- RuO4 (C2/c, no. 15): r²SCAN formation energy from the elements -0.68 eV atom⁻¹; vs experiment: formation enthalpy = -240 kJ/mol (monoclinic, 298 K)
- Ni4UC2 (P21/c, no. 14): r²SCAN theoretical density 11.15 g/cc, ΔE vs. competing phases 197 meV atom⁻¹, atomisation energy per atom 5.59 eV atom⁻¹, density of states at the Fermi level 0.67 per eV per atom
- GeSiTe3 (F-43m): GGA-PBE computed VBM–CBM gap 1.17 eV
- BiKF6 (Fm-3m, no. 225): r²SCAN magnetic moment per atom 0.00 μB/atom
- Zr3Si2B4 (Immm, no. 71): GGA-PBE shear modulus 140 GPa, Young's modulus 333 GPa
- AlFe6Si (P4/mmm, no. 123): r²SCAN formation energy from the elements -0.13 eV atom⁻¹
- Al8Ni5Li6O20 (Cm, no. 8): r2SCAN+U largest atomic magnetic moment 1.63 μ_B, magnetization 0.00 T, FM stabilisation energy against the most favourable competing order -142 meV per magnetic atom
- SnRuCoLu (F-43m, no. 216): r²SCAN magnetic moment per atom 0.00 μB/atom
- HgIBr (Pmmn, no. 59): r2SCAN+D3 average volume per atom 36.8 Å^3/atom
- Cu2Mn3Te4 (I-42m): r2SCAN+rVV10 (remark: the magnetic order is undecided) largest atomic magnetic moment 4.23 μ_B, magnetization 0.00 T, FM stabilisation energy against the most favourable competing order -243 meV per magnetic atom
- BiP6F3 (P-1, no. 2): r2SCAN+rVV10 magnetic moment per atom 0.00 μB/atom
- RuMn5O8 (C2/m, no. 12): r²SCAN magnetic moment per atom 0.00 μB/atom
- Cu4NaTe3 (P-6m2, no. 187): r²SCAN average volume per atom 22.1 Å^3/atom
- Ti2SiO5 (I41/amd, no. 141): r²SCAN largest atomic magnetic moment 0.49 μ_B, magnetization 0.00 T, FM stabilisation energy against the most favourable competing order -10 meV per magnetic atom
- EuAuP (P63/mmc): r²SCAN formation energy from the elements -1.07 eV atom⁻¹
- P4H16N4 (I-4, no. 82): r2SCAN+D4 formation energy from the elements -0.20 eV atom⁻¹